Computed values

Within PET-OMat-S (machine-learned potential), ordered Cd0.75Zn0.25Se (R3m, rhombohedral) (remark: without LO-TO splitting) is found to have a maximum zone-center phonon frequency (no LO-TO splitting) of 209 cm-1. Within MACE-MPA-0 (machine-learned potential), PtLi3 (Pmmm) is found to have a cell volume per atom of 14.9 A^3/atom. Within r²SCAN, the Ca-Fe-Al compound CaFe2Al3 (P4/mmm, tetragonal) is found to have a unit-cell edge length a of 3.107 Å, a lattice constant c of 10.11 Å, a crystal density of 3.961 g/cm³, an average nearest-neighbour interatomic distance of 2.662 Å, a shortest Ca–X distance (X in the first shell) of 3.107 Å and a first-shell Ca bond distance (max.) of 3.222 Å. Within r²SCAN, Sc7InO12 (Pm) (remark: doubtful) is found to have a direction-averaged hole mass m_h (harmonic mean) of 1.109 mₑ. Within r²SCAN, Hf2SnAs3 (hafnium tin arsenide) (P-4m2, tetragonal) is found to have a D(E) averaged from about 0.2 eV below to about 0.2 eV above E_F of 0.290 states/eV per atom, an isotropically averaged Drude plasma energy of 4.173 eV, a Drude plasma frequency for light polarized in the basal plane of 4.831 eV, a c-axis Drude plasma frequency of 2.356 eV, a direction-averaged resistivity scaling figure of merit (ρ_0λ) of 21.00 10⁻¹⁶ Ω m² and a product of resistivity and electron mean free path in the ab plane of 16.91 10⁻¹⁶ Ω m². Within PBEsol, YIrP2 (yttrium iridium phosphide) (I-4m2, tetragonal) is found to have a cell volume per atom of 17.7 A^3/atom. B3N2As (I-4m2, tetragonal) (uniaxial strain ∥ [001]: -3.6%) was studied in r²SCAN, where its cell volume per atom equals 8.0 A^3/atom. Within r²SCAN, tetragonal Heusler FeRh2Sb is found to have a total magnetic moment per atom of 0.90 μB/atom. In the lab, FeRh2Sb (phase not stated) shows a saturation moment per atom of 0.7 μB (77 K, in 7 kOe). Within PBEsol, EuB2 (europium boride) (I4/mmm, tetragonal) (remark: not the ground state) is found to have a cell volume per atom of 15.5 A^3/atom. Li2Na2HfTe4 (lithium sodium hafnium telluride) (C222, orthorhombic) was studied in LDA, where its cell volume per atom equals 49.2 A^3/atom. Al4ZnSb4S (R3m, rhombohedral) (sheared by +1.12% between the [0001] and [1-100] axes) was studied in PET-OMat-S (machine-learned potential) (remark: without LO-TO splitting), where its maximum zone-center phonon frequency (no LO-TO splitting) equals 421 cm-1. the Ag-Ni-Sn compound AgNi4Sn (F-43m, cubic) was studied in r²SCAN, where its Poisson's ratio (Hill) equals 0.382, its polycrystalline P-wave velocity equals 4.739 km/s, its polycrystalline transverse sound velocity equals 2.070 km/s and its Debye temperature (elastic) equals 295.2 K. the Ir-Ni compound Ir4Ni (R-3m, rhombohedral) was studied in PBEsol, where its D(E) averaged from about 0.2 eV below to about 0.2 eV above E_F equals 1.178 states/eV per atom, its G_Hill equals 205.5 GPa, its modulus of elasticity (Hill average) equals 516.2 GPa, its C11 equals 676.3 GPa, its C12 equals 223.6 GPa and its C13 equals 179.8 GPa. Within CHGNet 0.3.0 (machine-learned potential), Zn4S3Se (P-4m2) is found to have a cell volume per atom of 21.0 A^3/atom. ordered K0.5Li0.5Se3At (R3, rhombohedral) was studied in PBEsol, where its E_form equals -0.25 eV/atom. Within RS-DDH, Na2Se (sodium selenide) (Fdd2, orthorhombic) is found to have a calculated smallest valence-to-conduction band gap at the same k-point of 3.277 eV. ScHf4N4 (I4/m) was studied in optB88-vdW, where its E_form equals -1.82 eV/atom. Within r²SCAN, the W-Pt compound WPt (Pmma, orthorhombic) is found to have a crystal density of 20.63 g/cm³, an average nearest-neighbour interatomic distance of 2.740 Å, a unit-cell edge length a of 4.487 Å, a b-axis length of 2.740 Å, a lattice constant c of 4.961 Å and a ⟨d⟩ from the W site to its 12 NNs of 2.785 Å. Within PBEsol, ScSbF6 (C2/m, monoclinic) is found to have a crystal density of 3.170 g/cm³, an average nearest-neighbour interatomic distance of 2.038 Å, a unit-cell edge length a of 10.24 Å, a b-axis length of 5.953 Å, a lattice constant c of 5.911 Å and an interaxial angle β in the conventional cell of 125.3 degrees. Ta2Ti2VN5 (tantalum titanium vanadium nitride) (P-6m2, hexagonal) was studied in SCAN (remark: doubtful: it includes the strain energy of another functional's geometry), where its E_form equals -1.42 eV/atom. the Y-La-Pd-Cu compound YLaPdCu (F-43m, cubic) was studied in HISS, where its calculated energy gap equals 0.00 eV. B4P2AsSb (Amm2) was studied in GFN1-xTB (tight binding) (remark: doubtful), where its conduction-band effective mass equals 0.34 mₑ. Within OFR2, ordered In0.8Al0.2Sb (R3m, rhombohedral) is found to have an E_form of -0.18 eV/atom. Within PET-OMAD-S (machine-learned potential), La3SbAs2 (Immm, orthorhombic) is found to have a cell volume per atom of 30.7 A^3/atom.